DFT results

| crystal | case | theory | remark | log10 of an upper bound on the high-pressure rate constant in s⁻¹ (200 °C) | log10 of an upper bound on the high-pressure rate constant in s⁻¹ (300 °C) | log10 of an upper bound on the high-pressure rate constant in s⁻¹ (400 °C) |
|---|---|---|---|---|---|---|
| gas-phase reaction YCl3(C2H4) → YCl3 + C2H4 | - | a collision-limit estimate on r2SCAN-D4//PBE0-D3(BJ) | not checked against measurements | 8.1 | 9.6 | 10.6 |
| the gas-phase reaction TaO(NEt2)3 → TaO(NEt2)2 + NEt2 | - | a collision-limit estimate on ωB97M(2)//PBE0-D3(BJ) | not checked against measurements | -22.0 | -14.5 | -9.2 |
| the gas-phase reaction MoOCl3 → MoCl3 + O | - | a collision-limit estimate on ωB97M-V//PBE0-D3(BJ) | not checked against measurements | -45.6 | -34.7 | -27.1 |
| gas-phase reaction GeCl3(OSiH3) → GeCl2(OSiH3) + Cl | - | a collision-limit estimate on PBE0-D3(BJ) | not checked against measurements | -24.2 | -17.1 | -12.1 |
| gas-phase reaction SnH2(py) → SnH2 + pyridine | py: pyridine | a collision-limit estimate on r2SCAN-D4//PBE0-D3(BJ) | not checked against measurements | 5.7 | 7.6 | 9.0 |
| gas-phase reaction BMe2(NEtMe) → BMe2 + NEtMe | - | a collision-limit estimate on CCSD(T)//PBE0-D3(BJ) | not checked against measurements | -36.8 | -26.8 | -19.8 |
| gas-phase reaction SiCl3(dmae) → SiCl3 + dmae | dmae: 2-dimethylaminoethoxo | a collision-limit estimate on r2SCAN-D4//PBE0-D3(BJ) | not checked against measurements | -27.4 | -19.0 | -13.1 |
| gas-phase reaction InCpMe2 → InCpMe + Me | - | a collision-limit estimate on ωB97M-V//PBE0-D3(BJ) | not checked against measurements | -8.9 | -4.1 | -0.7 |